First-principles data

Q: What does GGA-PBEsol give for ScHfMn4 in P4/mmm?
A: The electronic density of states near the Fermi level (within about 0.2 eV) is 1.273 states/eV per atom.

Task: estimate the HSE06+D3 result for C6H6BIO2 in P-1 (at 1 GPa).
Answer: largest B–ligand distance in the first coordination shell 1.363 angstrom and volume strain ε_V -8.007 %

Q: What does DFT-LDA give for gamma-brass Cu9In4 (external pressure of 7.5 GPa)?
A: The electronic density of states near the Fermi level (within about 0.4 eV) is 0.179 states/eV per atom.

Q: What does r²SCAN+D3(BJ) give for stannic fluoride in C2/c (external pressure of 4 GPa)?
A: The calculated smallest direct gap is 4.269 eV.

Q: What does GGA-PBEsol give for Mn4VFeSi2N2 in I422 (remark: doubtful)?
A: The electronic density of states near the Fermi level (within about 0.2 eV) is 0.891 states/eV per atom, the degree of spin polarisation around E_F is -31.99 % and the max. atomic spin moment m_s is 0.869 μB.

Q: What does r²SCAN+D4 give for C2HgN2Se2 in C2/m?
A: The m_h* (harmonic average over directions) is 0.985 m_e.

Q: What does GGA-PBEsol give for GdY3Lu4O12 in Pm?
A: The average volume per atom is 13.3 A^3/atom.

Task: estimate the GGA-PBEsol result for brannerite-type CdV2O6 in C2/m.
Answer: calculated smallest direct gap 2.185 eV

Q: What does r²SCAN give for zinc-blende tantalum(III) nitride in F-43m?
A: The mass density is 12.16 g/cm³, the average nearest-neighbour interatomic distance is 2.052 angstrom, the length of lattice vector a is 4.740 angstrom and the shortest interatomic distance involving Ta is 2.052 angstrom.
In the lab, TaN (hexagonal, P-62m) shows a density of 14.1 g/cm³ (directly measured, not X-ray density).

Q: What does r²SCAN give for Cd4SeTeS2 in Amm2 (-0.8% biaxial strain in the (100) plane)?
A: The average volume per atom is 28.4 A^3/atom.

Q: What does DFT-LDA give for Ta3Cr3Ge2 in R32 (remark: doubtful: it includes the strain energy of another functional's geometry)?
A: The E_form is -0.14 eV atom⁻¹.

Q: What does PET-OMAD-S (machine-learned potential) give for RhAg3Cu4 in P2/m (under biaxial strain of +2.4% in the (001) plane, other dimensions fixed)?
A: The E(ε) − E(0) is 15.68 meV/atom and the mean in-plane normal stress in the tension-positive convention is 7.086 GPa.

Q: What does r²SCAN give for KHF2 in C2/m (on the lattice of TlHF2)?
A: The Hill-averaged shear modulus G_H is 6.62 GPa, the polycrystalline Young's modulus (Hill) is 16.73 GPa, the Hill-averaged Poisson ratio is 0.264, the longitudinal wave velocity of the polycrystalline aggregate is 3.502 km s⁻¹ and the polycrystalline transverse sound velocity is 1.982 km s⁻¹.

Q: What does HLE16 give for Ag2SbAlTe4 in C2 (remark: doubtful)?
A: The electron effective mass m* is 3.09 m_e.

Q: What does GFN1-xTB (tight binding) give for TiPt2S2Se4 in P3m1 (remark: doubtful: it relaxed to a cell whose proportions differ from the given one's by over 8%; without LO-TO splitting)?
A: The highest-frequency Γ mode without LO–TO splitting is 272 cm⁻¹.

Q: What does mBEEF give for L12 PuAl3 (+3% (001) biaxial strain)?
A: The average volume per atom is 19.2 A^3/atom.

Task: estimate the rVV10 result for S2As2O9 in P21/c (external pressure of 1.5 GPa).
Answer: electron effective mass m* 1.32 m_e

Task: estimate the SevenNet-l3i5+D3(BJ) (machine-learned potential) result for C6H8Ga2O4 in P-1.
Answer: E_form -0.60 eV atom⁻¹

Task: estimate the HSE result for CaMg2Ge2 in I4/mmm (on the lattice of BaMg2Ge2).
Answer: electronic density of states near the Fermi level (within about 0.2 eV) 0.217 states/eV per atom

Q: What does HSE give for CeRu2As2 in I4/mmm?
A: The electronic density of states near the Fermi level (within about 0.2 eV) is 0.292 states/eV per atom, the degree of spin polarisation around E_F is 0.20 % and the max. atomic spin moment m_s is 0.953 μB.

Q: What does PBEsol+DMFT give for LaRh2O6 in P-31m (+1.2% (10-10) biaxial strain)?
A: The largest long-lived d-shell local moment in the paramagnetic state is 0.603 μB, the max. d-shell μ_inst is 1.502 μB and the mass enhancement m*/m is 1.528.

Q: What does GGA-PBEsol give for Co2MnGa in P4/mmm (started as P4/mmm (form 1))?
A: The bulk modulus B_0 is 212 GPa.

Task: estimate the PBEsol+SOC result for samarium orthoarsenate in I41/a (+1.6% (001) biaxial strain).
Answer: max. atomic spin moment m_s 4.930 μB and largest absolute orbital contribution to an atom's magnetic moment 2.080 μB

Q: What does DFT-LDA give for Rh3Ga in I4/mmm?
A: The electronic density of states near the Fermi level (within about 0.2 eV) is 0.844 states/eV per atom and the average electron speed at the Fermi level is 2.227 10⁵ m/s.